HSEsol run on hexagonal W3Te4 in P6_3/m finished: computed bandgap = 0.00 eV